r²SCAN+U predicts that Zn<sub>2</sub>FeAl<sub>3</sub>O<sub>8</sub> (R-3m, rhombohedral) has a ρ<sub>calc</sub> of 4.81 g/cm3 and a signed distance to the hull of all other phases (positive above) of 10 meV atom⁻¹. r²SCAN gives TlTaWO<sub>6</sub> (Imma, orthorhombic) a ρ<sub>calc</sub> of 7.96 g/cm3, a signed distance to the hull of all other phases (positive above) of 19 meV atom⁻¹ and a crystal binding energy relative to isolated atoms of 6.33 eV per atom. r²SCAN+rVV10 predicts that cubic antiperovskite Ca<sub>3</sub>PN has a ρ<sub>calc</sub> of 2.67 g/cm3, a signed distance to the hull of all other phases (positive above) of 27 meV atom⁻¹ and a crystal binding energy relative to isolated atoms of 4.25 eV per atom. r²SCAN+rVV10 predicts that ThOsI (P4/nmm, tetragonal) has a ρ<sub>calc</sub> of 10.42 g/cm3, a crystal binding energy relative to isolated atoms of 6.05 eV per atom and a density of states at the Fermi energy of 0.521 per eV per atom.